DFT results

Q: What does r2SCAN on r2SCAN+rVV10 geometries give for V-doped 2H-MoSe2 (P63/mmc, 12.5% of Mo sites substituted, 2.0×10²¹ cm⁻³) (layered crystal in bulk form, neutral dopant superlattice, r2SCAN+rVV10 cell parameters of the undoped host, SOC excluded) (remark: the same calculation in HSE06 missed its lab check; the sampled k-points may miss some valleys)?
A: The hole optical mass in the jellium-doped pure host at equal carrier density is 1.07 m0 and the unscreened plasma energy of the undoped host at the same hole concentration with a jellium background is 1.61 eV.

Task: estimate the TASK on r2SCAN+rVV10 geometries result for 2H-phase MoSe2 (P63/mmc) with 2.08% As-for-Se substitution (dopant concentration 6.7×10²⁰ cm⁻³) (layered crystal in bulk form, neutral dopant superlattice, r2SCAN+rVV10 cell parameters of the undoped host, SOC excluded) (remark: the same calculation in HSE06 missed its lab check).
Answer: optical effective mass of the undoped host at the same hole concentration in the rigid-band approximation 0.949 m0 and ħω_p (unscreened, undoped host in the RBA, equal hole density) 0.989 eV

Q: What does TASK on r2SCAN+rVV10 geometries give for 2H-MoS2 (P63/mmc) with Ta on 2% of the Mo sites (3.7×10²⁰ cm⁻³) (bulk layered crystal, periodic array of neutral dopants, at the undoped r2SCAN+rVV10 lattice, no spin-orbit coupling) (remark: the same calculation in HSE06 missed its lab check)?
A: The optical effective mass of the undoped host at the same hole concentration in the rigid-band approximation is 0.752 m0 and the ħω_p (unscreened, undoped host in the RBA, equal hole density) is 0.823 eV.

Q: What does r²SCAN give for cubic SiC (3C, F-43m) with 3.7% of the silicon atoms replaced by antimony (1.8×10²¹ cm⁻³) (neutral dopants in a periodic supercell, undoped r2SCAN lattice parameters, without SOC) (remark: the same calculation in HSE06 missed its lab check)?
A: The electron optical mass (pristine host, rigid-band model, same carrier concentration) is 0.381 m0 and the unscreened free-carrier plasma energy from rigid filling of the undoped host's conduction bands to the same electron concentration is 2.55 eV.

Task: estimate the TASK on r2SCAN geometries result for Ge-site-doped SiGe (F-43m) with 2.2×10²⁰ In atoms per cm³ (0.926% of that sublattice) (ordered alloy, periodic dopants in charge state q = 0, undoped lattice parameters from r2SCAN, w/o SOC) (remark: the same calculation in HSE06 missed its lab check).
Answer: optical effective mass of the undoped host at the same hole concentration in the rigid-band approximation 0.264 m0 and ħω_p (unscreened, undoped host in the RBA, equal hole density) 1.07 eV

Q: What does HSE06 on r2SCAN geometries give for 4H-SiC (P63mc) with P on 2.08% of the C sites (1.0×10²¹ cm⁻³) (periodic array of neutral dopants, site beside 4 Si (hexagonal), at the undoped r2SCAN lattice, site symmetry 3m, no spin-orbit coupling) (remark: this method missed its lab check; another form is close in energy, and other methods may prefer it)?
A: The electron optical mass (pristine host, rigid-band model, same carrier concentration) is 0.421 m0 and the unscreened free-carrier plasma energy from rigid filling of the undoped host's conduction bands to the same electron concentration is 1.82 eV.

Task: estimate the r²SCAN result for Bi-doped Si3Ge (P-4m2, 2.08% of Ge sites substituted, 2.5×10²⁰ cm⁻³) (ordered alloy, periodic dopants in charge state q = 0, undoped lattice parameters from r2SCAN, w/o SOC) (remark: the same calculation in HSE06 missed its lab check; the sampled k-points may miss some valleys).
Answer: optical mass of the pristine host at the same free-electron density with compensating jellium 0.436 m0 and unscreened ωp of the jellium-compensated pristine host at equal electron concentration 0.892 eV

Task: estimate the TASK on r2SCAN geometries result for Si3Ge (P-4m2) with Al on 1.04% of the Si sites (3.8×10²⁰ cm⁻³) (ordered alloy, periodic array of neutral dopants, site beside 2 Si and 2 Ge, at the undoped r2SCAN lattice, site symmetry mm2, no spin-orbit coupling) (remark: the same calculation in HSE06 missed its lab check; another form is close in energy, and other methods may prefer it).
Answer: optical effective mass of the undoped host at the same hole concentration in the rigid-band approximation 0.295 m0 and ħω_p (unscreened, undoped host in the RBA, equal hole density) 1.33 eV

Task: estimate the r2SCAN on r2SCAN+rVV10 geometries result for 2H-phase WS2 (P63/mmc) with 2% Ta-for-W substitution (dopant concentration 3.7×10²⁰ cm⁻³) (layered crystal in bulk form, neutral dopant superlattice, r2SCAN+rVV10 cell parameters of the undoped host, SOC excluded) (remark: the same calculation in HSE06 missed its lab check).
Answer: optical effective mass of the undoped host at the same hole concentration in the rigid-band approximation 0.712 m0 and ħω_p (unscreened, undoped host in the RBA, equal hole density) 0.844 eV

Task: estimate the LAK on r2SCAN geometries result for Si (Fd-3m) with Ga on 0.781% of the Si sites (3.9×10²⁰ cm⁻³) (periodic array of neutral dopants, at the undoped r2SCAN lattice, no spin-orbit coupling) (remark: the same calculation in HSE06 missed its lab check).
Answer: optical effective mass of the undoped host at the same hole concentration in the rigid-band approximation 0.360 m0 and ħω_p (unscreened, undoped host in the RBA, equal hole density) 1.22 eV

Task: estimate the TASK on r2SCAN geometries result for P63mc 4H-SiC with 2.08% P occupancy of the Si sublattice (1.0×10²¹ cm⁻³) (dopants: neutral and periodic, site: quasi-cubic, neighbors: 4 C, lattice: undoped r2SCAN, site symmetry: 3m, SOC: off) (remark: the same calculation in HSE06 missed its lab check; another form is close in energy, and other methods may prefer it).
Answer: electron optical mass (pristine host, rigid-band model, same carrier concentration) 0.416 m0 and unscreened free-carrier plasma energy from rigid filling of the undoped host's conduction bands to the same electron concentration 1.83 eV

Q: What does HSE06 on r2SCAN geometries give for B-doped Si3Ge (P-4m2, 1.5×10²¹ cm⁻³, 4.17% of Si sites substituted) (ordered alloy, periodic array of neutral dopants, site beside 4 Si, at the undoped r2SCAN lattice, site symmetry -42m, no spin-orbit coupling) (remark: this method missed its lab check; another form is close in energy, and other methods may prefer it)?
A: The optical effective mass of the undoped host at the same hole concentration in the rigid-band approximation is 0.375 m0 and the ħω_p (unscreened, undoped host in the RBA, equal hole density) is 2.36 eV.

Task: estimate the HSE06 on r2SCAN geometries result for 4H-SiC (P63mc) with As on 1.56% of the C sites (7.6×10²⁰ cm⁻³) (periodic array of neutral dopants, site beside 4 Si (hexagonal), at the undoped r2SCAN lattice, site symmetry 3m, no spin-orbit coupling) (remark: this method missed its lab check; another form is close in energy, and other methods may prefer it).
Answer: electron optical mass (pristine host, rigid-band model, same carrier concentration) 0.412 m0 and unscreened free-carrier plasma energy from rigid filling of the undoped host's conduction bands to the same electron concentration 1.59 eV

Q: What does HSE06 on r2SCAN geometries give for Te-doped Si3Ge (P-4m2, 6.25% of Ge sites substituted, 7.5×10²⁰ cm⁻³) (ordered alloy, periodic dopants in charge state q = 0, undoped lattice parameters from r2SCAN, w/o SOC) (remark: this method missed its lab check)?
A: The electron optical mass (pristine host, rigid-band model, same carrier concentration) is 0.446 m0 and the unscreened free-carrier plasma energy from rigid filling of the undoped host's conduction bands to the same electron concentration is 2.16 eV.

Task: estimate the TASK on r2SCAN geometries result for Ge-site-doped SiGe (F-43m) with 2.2×10²⁰ Al atoms per cm³ (0.926% of that sublattice) (ordered alloy, periodic dopants in charge state q = 0, undoped lattice parameters from r2SCAN, w/o SOC) (remark: the same calculation in HSE06 missed its lab check).
Answer: optical effective mass of the undoped host at the same hole concentration in the rigid-band approximation 0.264 m0 and ħω_p (unscreened, undoped host in the RBA, equal hole density) 1.07 eV

Q: What does r²SCAN give for B-doped SiGe (F-43m, 6.25% of Si sites substituted, 1.5×10²¹ cm⁻³) (ordered alloy, periodic dopants in charge state q = 0, undoped lattice parameters from r2SCAN, w/o SOC) (remark: the same calculation in HSE06 missed its lab check)?
A: The optical effective mass of the undoped host at the same hole concentration in the rigid-band approximation is 0.347 m0 and the ħω_p (unscreened, undoped host in the RBA, equal hole density) is 2.41 eV.

Q: What does HSE06 on r2SCAN+rVV10 geometries give for 2H-MoS2 (P63/mmc) with Re on 12.5% of the Mo sites (2.3×10²¹ cm⁻³) (bulk layered crystal, periodic array of neutral dopants, at the undoped r2SCAN+rVV10 lattice, no spin-orbit coupling) (remark: this method missed its lab check)?
A: The electron optical mass (pristine host, rigid-band model, same carrier concentration) is 0.759 m0 and the unscreened free-carrier plasma energy from rigid filling of the undoped host's conduction bands to the same electron concentration is 2.05 eV.

Q: What does TASK on r2SCAN+rVV10 geometries give for 2H-WS2 (P63/mmc) with V on 4.17% of the W sites (7.7×10²⁰ cm⁻³) (bulk layered crystal, periodic array of neutral dopants, at the undoped r2SCAN+rVV10 lattice, no spin-orbit coupling) (remark: the same calculation in HSE06 missed its lab check)?
A: The optical effective mass of the undoped host at the same hole concentration in the rigid-band approximation is 0.760 m0 and the ħω_p (unscreened, undoped host in the RBA, equal hole density) is 1.18 eV.

Task: estimate the HSE06 on r2SCAN geometries result for Ge-site-doped SiGe (F-43m) with 8.7×10²⁰ Al atoms per cm³ (3.7% of that sublattice) (ordered alloy, periodic dopants in charge state q = 0, undoped lattice parameters from r2SCAN, w/o SOC) (remark: this method missed its lab check).
Answer: optical effective mass of the undoped host at the same hole concentration in the rigid-band approximation 0.329 m0 and ħω_p (unscreened, undoped host in the RBA, equal hole density) 1.91 eV

Task: estimate the r²SCAN result for 4H-SiC (P63mc) with As on 6.25% of the Si sites (3.0×10²¹ cm⁻³) (periodic array of neutral dopants, site beside 4 C (quasi-cubic), at the undoped r2SCAN lattice, site symmetry 3m, no spin-orbit coupling) (remark: the same calculation in HSE06 missed its lab check; another form is close in energy, and other methods may prefer it).
Answer: electron optical mass (pristine host, rigid-band model, same carrier concentration) 0.509 m0 and unscreened free-carrier plasma energy from rigid filling of the undoped host's conduction bands to the same electron concentration 2.86 eV

Task: estimate the HSE06 on r2SCAN geometries result for cubic SiC (3C, F-43m) with 6.25% of the carbon atoms replaced by antimony (3.0×10²¹ cm⁻³) (neutral dopants in a periodic supercell, undoped r2SCAN lattice parameters, without SOC) (remark: this method missed its lab check).
Answer: electron optical mass (pristine host, rigid-band model, same carrier concentration) 0.402 m0 and unscreened free-carrier plasma energy from rigid filling of the undoped host's conduction bands to the same electron concentration 3.22 eV

Q: What does LAK on r2SCAN+rVV10 geometries give for 2H-phase WSe2 (P63/mmc) with 1.56% As-for-Se substitution (dopant concentration 5.0×10²⁰ cm⁻³) (layered crystal in bulk form, neutral dopant superlattice, r2SCAN+rVV10 cell parameters of the undoped host, SOC excluded) (remark: the same calculation in HSE06 missed its lab check)?
A: The optical effective mass of the undoped host at the same hole concentration in the rigid-band approximation is 0.837 m0 and the ħω_p (unscreened, undoped host in the RBA, equal hole density) is 0.911 eV.

Task: estimate the r²SCAN result for Si-site-doped SiGe (F-43m) with 7.3×10²⁰ Al atoms per cm³ (3.12% of that sublattice) (ordered alloy, periodic dopants in charge state q = 0, undoped lattice parameters from r2SCAN, w/o SOC) (remark: the same calculation in HSE06 missed its lab check).
Answer: optical effective mass of the undoped host at the same hole concentration in the rigid-band approximation 0.317 m0 and ħω_p (unscreened, undoped host in the RBA, equal hole density) 1.78 eV

Task: estimate the LAK on r2SCAN geometries result for silicon (space group Fd-3m) with a substitutional bismuth concentration of 1.5×10²¹ atoms/cm³ (3.12 at.%) (neutral dopants in a periodic supercell, undoped r2SCAN lattice parameters, without SOC) (remark: the same calculation in HSE06 missed its lab check).
Answer: electron optical mass (pristine host, rigid-band model, same carrier concentration) 0.388 m0 and unscreened free-carrier plasma energy from rigid filling of the undoped host's conduction bands to the same electron concentration 2.35 eV

Q: What does r2SCAN on r2SCAN+rVV10 geometries give for 2H-phase WS2 (P63/mmc) with 2.08% Cl-for-S substitution (dopant concentration 7.7×10²⁰ cm⁻³) (layered crystal in bulk form, neutral dopant superlattice, r2SCAN+rVV10 cell parameters of the undoped host, SOC excluded) (remark: the same calculation in HSE06 missed its lab check; the sampled k-points may miss some valleys)?
A: The optical mass of the pristine host at the same free-electron density with compensating jellium is 0.621 m0 and the unscreened ωp of the jellium-compensated pristine host at equal electron concentration is 1.30 eV.

Task: estimate the HSE06 on r2SCAN+rVV10 geometries result for 2H-MoS2 (P63/mmc) with V on 4.17% of the Mo sites (7.7×10²⁰ cm⁻³) (bulk layered crystal, periodic array of neutral dopants, at the undoped r2SCAN+rVV10 lattice, no spin-orbit coupling) (remark: this method missed its lab check).
Answer: optical effective mass of the undoped host at the same hole concentration in the rigid-band approximation 0.802 m0 and ħω_p (unscreened, undoped host in the RBA, equal hole density) 1.15 eV

Q: What does TASK on r2SCAN geometries give for cubic SiC (3C, F-43m) with 3.7% of the silicon atoms replaced by tellurium (1.8×10²¹ cm⁻³) (periodic impurity array (q = 0), undoped r2SCAN latt. params., site sym. -43m, w/o SOC) (remark: the same calculation in HSE06 missed its lab check; another form is close in energy, and other methods may prefer it)?
A: The electron optical mass (pristine host, rigid-band model, same carrier concentration) is 0.396 m0 and the unscreened free-carrier plasma energy from rigid filling of the undoped host's conduction bands to the same electron concentration is 3.53 eV.

Task: estimate the r²SCAN result for 4H-SiC (P63mc) at a substitutional Sb doping level of 7.6×10²⁰/cm³ (1.56% of Si lattice sites) (dopants: neutral and periodic, site: hexagonal, neighbors: 4 C, lattice: undoped r2SCAN, site symmetry: 3m, SOC: off) (remark: the same calculation in HSE06 missed its lab check; another form is close in energy, and other methods may prefer it).
Answer: electron optical mass (pristine host, rigid-band model, same carrier concentration) 0.420 m0 and unscreened free-carrier plasma energy from rigid filling of the undoped host's conduction bands to the same electron concentration 1.57 eV

Q: What does LAK on r2SCAN+rVV10 geometries give for 2H-WS2 (P63/mmc) substitutionally doped with vanadium to 3.7×10²⁰ cm⁻³ (2% of the tungsten sites) (layered crystal in bulk form, neutral dopant superlattice, r2SCAN+rVV10 cell parameters of the undoped host, SOC excluded) (remark: the same calculation in HSE06 missed its lab check)?
A: The optical effective mass of the undoped host at the same hole concentration in the rigid-band approximation is 0.692 m0 and the ħω_p (unscreened, undoped host in the RBA, equal hole density) is 0.856 eV.

Task: estimate the LAK on r2SCAN geometries result for 4H-SiC (P63mc) at a substitutional P doping level of 7.6×10²⁰/cm³ (1.56% of C lattice sites) (dopants: neutral and periodic, site: hexagonal, neighbors: 4 Si, lattice: undoped r2SCAN, site symmetry: 3m, SOC: off) (remark: the same calculation in HSE06 missed its lab check; another form is close in energy, and other methods may prefer it).
Answer: electron optical mass (pristine host, rigid-band model, same carrier concentration) 0.433 m0 and unscreened free-carrier plasma energy from rigid filling of the undoped host's conduction bands to the same electron concentration 1.55 eV